{"formula": "dangling bond of Si3≡Si• type near the Si(001)/HfSiO4 interface", "case": "0.7 Å deep in Si, interface 1, top HfSiO4/Si(001) interface", "xc": "HSE06", "remark": "one site in one model", "net spin magnetic moment in charge state +1 [μ_B]": 0.00, "nearest-neighbor distance of the Si atom, to Si, charge state +1 [Å]": 2.295, "IAO charge of the Si atom, charge state +1 [e]": 0.24}
{"formula": "CuPd", "sg": "Pm-3m", "case": "[001](100) slip", "xc": "r2SCAN", "remark": "not checked against measurements", "unstable stacking fault energy γ_usf with relaxation only normal to the slip plane [mJ/m²]": 1229, "fractional slip displacement at the energy maximum, relaxed only along the plane normal": 0.5, "peak restoring shear stress from the GSFE curve, normal-only relaxation [GPa]": 14.92}
{"formula": "acetone adsorbed on α-cristobalite SiO2(101) with 2.4 OSiMe3 and 2.4 OH per nm²", "case": "non-dissociative adsorption, θ = 0.61 nm⁻²", "xc": "ωB97M-V//r2SCAN+rVV10", "remark": "not checked against measurements; distant slab atoms move, so it may depend on the cell's size; one of several forms of this termination; at best metastable, as a reacted form is lower in r2SCAN+rVV10", "binding energy to the surface (negative if bound) [eV]": -0.70}
{"formula": "amorphous In-Ga-O with In:Ga = 1:1", "case": "In atom (bonded to 6 O; to 5 O without the defect; 2.97 Å from the defect) at an O vacancy holding two H (charge +2; as one H on metal and a hydroxyl; the missing O was bonded to 1 In and 2 Ga; nearest metals In at 2.0 Å, Ga at 2.2 Å, Ga at 2.2 Å, Ga at 3.2 Å and In at 3.3 Å)", "xc": "r2SCAN", "remark": "such values missed their lab check, which had only other elements; a learned potential made the glass; the structure isn't a minimum in HSE06", "C_Q (e²qQ/h) of ¹¹⁵In [MHz]": -314, "quadrupolar asymmetry parameter ηQ": 0.63}
{"formula": "gas-phase reaction SiCl3OCH(CH2N(CH3)2)(CH3) → CH3CHCHN(CH3)CH3 + SiCl3OH", "xc": "r2SCAN+rVV10//PBE0-D3(BJ)", "remark": "not checked against measurements", "heat of reaction, ΔH, at 298 K [kJ mol⁻¹]": 48.1}
{"formula": "gaseous ZrO(OH)", "case": "name: hydroxooxozirconium", "xc": "ωB97M-V//ωB97X-D3(BJ)", "remark": "not checked against measurements", "vertical IE [eV]": 6.70, "adiabatic ionization energy [eV]": 6.61, "vertical electron affinity [eV]": 1.16, "EA (adiabatic) [eV]": 1.22, "vertical detachment energy of the anion [eV]": 1.26}
{"formula": "reaction RuCp2* → Ru(cyclo[CCHCHCHCH])(Cp)* + H* on Ru/Si-terminated CsCl-type RuSi(110)", "xc": "r2SCAN+rVV10//rev-vdW-DF2", "remark": "this method puts whole depositions too far uphill", "reaction energy with each species adsorbed separately [eV]": -0.97}
{"formula": "process IrOF(g) + e⁻ → IrO(g) + F⁺(g) + 2e⁻", "xc": "ωB97M-V//ωB97X-D3(BJ)", "remark": "not checked against measurements; a ground state's spin is unsure", "reaction threshold energy from thermochemistry at 0 K [eV]": 22.56}